Computed values

## AuIn2Ga (R3m)
r2SCAN results
states at the Fermi level per eV per atom of its element (Au 5d): 0.068
states at the Fermi level per eV per atom of its element (In 5s): 0.078
states at the Fermi level per eV per atom of its element (In 5p): 0.31
states at the Fermi level per eV per atom of its element (Ga 4s): 0.092
states at the Fermi level per eV per atom of its element (Ga 4p): 0.31